formula, symmetry, system, theory, remark, result
TaVFe2P2, Pmn21, -, AM05, -, computed band gap 0.00 eV
tetragonal Sr3AlO4H, I4/mcm, "neutral O-site vacancy (V_O), 36-atom cell, from the pure elements", rVV10, doubtful: it includes the strain energy of another functional's geometry, formation energy 6.52 eV
rhombohedral ZrSe2, R-3m, -, r2SCAN+D3(BJ), -, formation energy -1.57 eV per atom
4H-Ag, P63/mmc, "Mo substituting for Ag (site 1 of 2), 1 in 36", r²SCAN, -, density of states within about 0.4 eV of the Fermi level 0.287 states/eV per atom; spin polarisation near the Fermi level -5.72 %
IrNiCu4, P4/mmm, "(101) surface, 10.1 Å film", LDA, -, density of states within about 0.2 eV of the Fermi level 0.893 states/eV per atom
monoclinic Y3Cu2Zn4 (001), C2/m, 7.6 Å film, HSE12s, -, work function 3.63 eV
hexagonal Al3AsSb2, P6_3mc, "neutral Sb interstitial (Sb_i), 48-atom cell, from the pure elements", rVV10, doubtful: it includes the strain energy of another functional's geometry, formation energy 3.23 eV
orthorhombic ordered W0.5Mo0.5Ge2 (010), Cmmm, 16.4 Å film, r2SCAN+SOC, -, density of states within about 0.2 eV of the Fermi level 0.436 states/eV per atom
La2Cu7AgSi4, Cm, -, r²SCAN, -, computed band gap 0.00 eV
rhombohedral NaGdSe2, R-3m, "substitutional S impurity at the Se site (S_Se), 7.14% S", HSE, -, net spin moment of the cell 49 μB; largest spin moment on one atom 7.027 μB
monoclinic Tl2ReCl2Br4, C2/m, -, r²SCAN, not the ground state, computed band gap 1.37 eV
tetragonal ordered Ta0.8Nb0.2Ir, P4/mmm, -, r2SCAN-L, doubtful: it includes the strain energy of another functional's geometry, formation energy -0.58 eV per atom
trigonal SrMgIrO6, P312, -, rMS-RPBEl, doubtful: it includes the strain energy of another functional's geometry, formation energy -1.32 eV per atom
SrNi2Mg3, P6/mmm, -, r²SCAN, -, computed band gap 0.00 eV
orthorhombic AgCuIn2Sn2S8, Imm2, "neutral Sn-on-S antisite defect (Sn_S) (next to 1 Cu, 1 In and 2 Sn), 28-atom cell", GGA-PBEsol, -, computed gap between filled and empty levels 0.000 eV
monoclinic ordered Cd0.375Zn0.625S0.625Se0.375, Cm, "neutral Cd-on-Zn antisite defect (Cd_Zn) (site 3 of 5), 32-atom cell", HISS, -, computed widest gap near the Fermi level 2.701 eV; computed gap between filled and empty levels 2.701 eV